{"formula": "HoPdGa", "sg": "Pnma, #62", "xc": "r2SCAN", "bulk resistivity times mean free path along the axis where the product is largest [×10⁻¹⁶ Ω m²]": 24.1}
{"formula": "Ti₂AuAl", "sg": "P4/mmm, #123", "xc": "r2SCAN", "bulk resistivity times mean free path along the axis where the product is largest [×10⁻¹⁶ Ω m²]": 17.4, "transport spin polarization [%]": -7}
{"formula": "Sr₈Sn₂Ge", "sg": "C2/m, #12", "xc": "r2SCAN", "bulk resistivity times mean free path along the axis where the product is largest [×10⁻¹⁶ Ω m²]": 102, "transport spin polarization [%]": 52}
{"formula": "BaAg₂", "sg": "P6/mmm, #191", "xc": "r2SCAN", "bulk resistivity times mean free path along the axis where the product is largest [×10⁻¹⁶ Ω m²]": 33.5}